Computed values

With optB88-vdW//rev-vdW-DF2, we obtain for the surface decomposition Al(CH2CHCH2)* → Al* + CH2CHCH2* on NiAl(100) terminated by aluminum (remark: this method puts whole depositions too far uphill) a reaction energy (each species adsorbed separately) of -0.92 eV. Calculations on the dissociation of Mo(NH3)(PF3)2* into Mo(PF3)2* and NH3* on Mo/N-terminated β-Mo2N(001) with rev-vdW-DF2 (remark: this method puts whole depositions too far uphill; the program warned about an electronic state) yield a reaction energy (each species adsorbed separately) of -0.20 eV. With r²SCAN+rVV10, we obtain for the reaction Br* + H* → HBr(g) (recombinative desorption) at two neighbouring rebonded atoms at a step's foot (Ge-Br and Ge-H) on otherwise H-passivated Si(001)-2×1 surface with rebonded SB steps (4.73 nm² supercell) (remark: not checked against measurements; a state with two lone dangling bonds may have a lower, spin-polarized form) a reaction energy (to the separated products) of 2.56 eV. With RPBE//rev-vdW-DF2, we obtain for decomposition of adsorbed CHCHCO to adsorbed C2H2 and adsorbed CO on the Ir(100) surface (remark: not checked against measurements) a reaction energy (each species adsorbed separately) of -1.63 eV. Calculations on the reaction B-O + CH3OH → B-OCH3 + H-O of one molecule with one B-O bond in borophosphosilicate glass with a 3:2:14 molar ratio of boron to phosphorus to silicon (model composition Si28B6P4O75) (for one 1.37 Å B–O bond chosen for a low-energy transition state, attacked B bonded to 3 O, leaving O bonded to 1 B and 1 Si with a bond angle of 125°) with PBE0-D3(BJ) on r²SCAN+rVV10 geometries (remark: the same calculation in r2SCAN+rVV10 missed its lab check on reaction energies; the glass is a bond-switching model) yield a reaction energy (from the free gas and the empty glass, negative if favourable) of -0.17 eV. With r²SCAN+rVV10//rev-vdW-DF2, we obtain for the step in which adsorbed AlH(CH3)2 and adsorbed Ti(CH3)Cl3 react to give adsorbed AlH(CH3)2Cl and adsorbed Ti(CH3)Cl2 on Al-terminated Al3Ti(110) (remark: this method puts whole depositions too far uphill; may include the slab's own magnetism) a reaction energy (each species adsorbed separately) of 0.18 eV. With RPBE//rev-vdW-DF2, we obtain for the reaction Al(CH3)2* + CuI* → Al(CH3)2I* + Cu* on Al/Cu-terminated η2-CuAl(001) (axes b < c < a) (remark: this method puts whole depositions too far uphill) a reaction energy (each species adsorbed separately) of 0.27 eV. With r²SCAN+rVV10//rev-vdW-DF2, we obtain for the splitting of surface-bound N2O into surface-bound NO and N on the molybdenum (110) surface already carrying 2.3 cyclopentadienyl ligands per square nanometer (supercell area of 1.75 nm²) (remark: not checked against measurements; an adsorbed state may be short-lived; it may split as it lands) a reaction energy (each species adsorbed separately) of -2.18 eV. With RPBE//rev-vdW-DF2, we obtain for the reaction AlH(CH3)F* → AlHF* + CH3* on Al/Ru-terminated RuAl(110) (remark: this method puts whole depositions too far uphill) a reaction energy (each species adsorbed separately) of -0.04 eV. Calculations on the splitting of SiFN(CH3)2* into N(CH3)2* and SiF* on the Mo5Si3(110) surface with silicon as the outermost layer with optB88-vdW//rev-vdW-DF2 (remark: not checked against measurements) yield a reaction energy (each species adsorbed separately) of -0.17 eV. Calculations on the reaction Br* + H* → HBr(g) (recombinative desorption) at the two atoms of the upper terrace's last dimer (Si-Br and Si-H) on otherwise H-passivated Si(001)-2×1 surface with rebonded SB steps (4.73 nm² supercell) with HSE06-D3(BJ)//r²SCAN+rVV10 with a ωB97M-V cluster correction (remark: not checked against measurements; a structure isn't fully relaxed) yield a reaction energy (to the separated products) of 3.13 eV. Calculations on the reaction CoH(PF3)4* → Co(PF3)4* + H* on Si-terminated CoSi2(111) precovered with 6.1 Si per nm² (1.49 nm² cell) with rev-vdW-DF2 (remark: this method puts whole depositions too far uphill; the surface itself rearranges) yield a reaction energy (each species adsorbed separately) of -1.11 eV. With r²SCAN+rVV10//rev-vdW-DF2, we obtain for SiH2I2(ad) → SiH2I(ad) + I(ad) on Co/Si-terminated CoSi(100) precovered with 8.5 × 10¹⁴ Cl atoms/cm² (supercell area of 1.17 nm²) (remark: not checked against measurements; the surface itself rearranges; it may split as it lands; the layer rearranges into a higher form than its reference, and a lower one may exist; the slab's lower magnetic state isn't used) a reaction energy (each species adsorbed separately) of 1.08 eV. With HSE06-D3(BJ)//r²SCAN+rVV10, we obtain for the reaction O-H* + (O)2Ta(NMe2)3* → (O)3Ta(NMe2)2* + HNMe2 (later ligand exchange; following O-H* + Ta(NMe2)5 → O-Ta(NMe2)4* + HNMe2 and then O-H* + O-Ta(NMe2)4* → (O)2Ta(NMe2)3* + HNMe2; the grafted Ta is bonded to two O of the surface) on amorphous SiO2 with 4.1 OH per nm² (1.45 nm² cell) (remark: not checked against measurements; one patch of a glass that a learned potential made) a reaction energy (to the separated products) of 0.53 eV, a reaction energy (to the adsorbed products, before desorption) of -0.16 eV and a desorption energy of the gaseous product of 0.69 eV. Calculations on the ligand transfer O* + TiF4 → O-TiF3* + F*, which hands F to a top Zr atom (originally bonded to 6 O) on bare monoclinic ZrO2(-111) (1.33 nm² cell) with RPBE//r²SCAN+rVV10 (remark: not checked against measurements; the ligand ends on another atom) yield a reaction energy (from the separated reactants to the product, at the best site found) of -1.19 eV. Calculations on the step MoO(OH)Br2* + H* → MoOBr2* + H2O* on tetragonal MoSi2(110) terminated by Mo/Si with rev-vdW-DF2 (remark: this method puts whole depositions too far uphill) yield a reaction energy (each species adsorbed separately) of 0.43 eV. Calculations on the ligand transfer O* + POCl3 → O-POCl2* + Cl*, which hands Cl to a top In atom (originally bonded to 5 O) on In2O3 (bixbyite), (111) surface, no adsorbates (1.78 nm² supercell) with HSE06-D3(BJ)//r²SCAN+rVV10 (remark: not checked against measurements; the ligand ends on another atom) yield a reaction energy (from the separated reactants to the product) of -3.33 eV and a reaction energy (from the separated reactants to the product, at the best site found) of -3.63 eV. Calculations on the reaction Cu(P(CH3)3)(Cp)* + O* → Cu(P(CH3)3)* + cyclo[CH(O)CHCHCHCH]* on Cu(111) with optB88-vdW//rev-vdW-DF2 (remark: this method puts whole depositions too far uphill) yield a reaction energy (each species adsorbed separately) of 0.43 eV. Calculations on the reaction TaCp(CO)2* → Ta(CO)2* + (Cp)* on N-terminated ε-TaN(10-11) with r²SCAN+rVV10//rev-vdW-DF2 (remark: this method puts whole depositions too far uphill; a pose with a barely broken bond is lower) yield a reaction energy (each species adsorbed separately) of -0.16 eV. With ωB97M-V//r²SCAN+rVV10, we obtain for the ligand transfer F* + NbCl5 → Cl* + NbFCl4, which hands Cl to a top Al atom (originally bonded to 5 F) on surface site with coordination number 5 on α-AlF3(01-12) (1.92 nm² supercell) (remark: not checked against measurements; the ligand ends on another atom) a reaction energy (from the most strongly bound state found to the separated products) of 2.17 eV. With r²SCAN+rVV10//rev-vdW-DF2, we obtain for the reaction HCOOH* → CHOH* + O* on Ru(0001) precovered with 9.8 O per nm² (1.02 nm² cell) (remark: not checked against measurements) a reaction energy (each species adsorbed separately) of 0.68 eV. Calculations on the etch step *GeF + HF(g) → *GeF-F + H (on 1 O) (HF splitting its H-F bond) on rutile-type GeO2(110) bearing 5.6 terminal F/nm² and 5.6 bridging F/nm² after fluorination (cell area 1.07 nm²) with rev-vdW-DF2//r²SCAN+rVV10 (remark: not checked against measurements; other bonds change too; sensitive to the slab's thickness) yield a reaction energy (from the separated reactants to the product) of 1.14 eV. Calculations on the reaction Si2H6* → 2 SiH3* on Si-terminated MnP-type RhSi(011) (axes b < a < c) precovered with 12.6 Si per nm² (supercell area of 1.58 nm²) with r²SCAN+rVV10//rev-vdW-DF2 (remark: not checked against measurements; the search may have missed a lower arrangement of the layer) yield a reaction energy (each species adsorbed separately) of -1.18 eV. Calculations on the reaction H(g) + H* → H2(g) (abstraction by a radical) at a surface Sn atom next to Ge on hydrogen-passivated germanium (001) surface with 2×1 periodicity (2.56 nm² supercell) with HSE06-D3(BJ)//r²SCAN+rVV10 with a CCSD(T) cluster correction (remark: not checked against measurements) yield a reaction energy (from the separated reactants to the separated products) of -1.77 eV, a reaction energy (from the separated reactants to the adsorbed products, before desorption) of -1.79 eV and a desorption energy of the gaseous product of 0.02 eV.